formula; system; theory; remark; result
Ga-adatom-stabilized clean GaN(0001̄)-(2×2) surface; neutral B atom on Ga's site, cell cross-section 1.05 nm² parallel to the surface; RPBE//r2SCAN+rVV10; r2SCAN+rVV10 missed its lab check; "segregation energy from the sixth atomic layer to an adatom's place (negative if favourable) -0.37 eV; segregation energy from the 6th to the 2nd atomic layer, negative if favorable -0.71 eV; E_seg(6→4), negative = favourable -0.23 eV"
clean Si(111)-2×2 adatom surface; neutral Ga atom on Si's site, cell cross-section 1.54 nm² parallel to the surface; r2SCAN+rVV10; "this method missed its lab check; the reference has a trapped carrier, so it depends on that one's depth"; "segregation energy from the sixth atomic layer to an adatom's place (negative if favourable) -1.04 eV; segregation energy from the sixth atomic layer to the top atomic layer (a site that bears an adatom) (negative if favourable) -0.69 eV; segregation energy from the sixth atomic layer to the top atomic layer (a threefold site) (negative if favourable) -0.61 eV; segregation energy from the 6th to the 2nd atomic layer, negative if favorable -0.40 eV; ΔE_seg from layer 6 to layer 3, negative when the atom prefers layer 3 -0.33 eV"
GaN(0001)-2×2, N adatom structure, H-covered; neutral O atom on N's site, cell cross-section 1.05 nm² parallel to the surface; HSE06-D3(BJ)//r2SCAN+rVV10; "r2SCAN+rVV10 missed its lab check; includes a rearrangement of the surface; the polar slab has an unscreened field"; segregation energy from the sixth atomic layer to an adatom's place (negative if favourable) -0.72 eV
H-covered AlN(0001)-2×2 with N adatoms; neutral P atom on N's site, 1.00 nm² cell; r2SCAN+rVV10; this method missed its lab check; "segregation energy from the sixth atomic layer to an adatom's place (negative if favourable) -3.59 eV; segregation energy from the sixth atomic layer to the second atomic layer (negative if favourable) -4.11 eV; segregation energy from the sixth atomic layer to the fourth atomic layer (negative if favourable) -0.33 eV"
Ga-adatom-stabilized clean GaN(0001̄)-(2×2) surface; neutral Be atom on Ga's site, cell cross-section 1.05 nm² parallel to the surface; HSE06-D3(BJ)//r2SCAN+rVV10; "r2SCAN+rVV10 missed its lab check; its electronic state is in doubt; may include the trapping of the dopant's carrier; the polar slab has an unscreened field"; "segregation energy from the sixth atomic layer to an adatom's place (negative if favourable) -2.39 eV; segregation energy from the 6th to the 2nd atomic layer, negative if favorable -1.74 eV; E_seg(6→4), negative = favourable -0.84 eV"
Ga-adatom-stabilized clean GaN(0001̄)-(2×2) surface; neutral Zn atom on Ga's site, cell cross-section 1.05 nm² parallel to the surface; RPBE//r2SCAN+rVV10; "r2SCAN+rVV10 missed its lab check; may include the trapping of the dopant's carrier; the polar slab has an unscreened field"; "segregation energy from the sixth atomic layer to an adatom's place (negative if favourable) -1.55 eV; segregation energy from the 6th to the 2nd atomic layer, negative if favorable -0.74 eV; E_seg(6→4), negative = favourable -0.06 eV"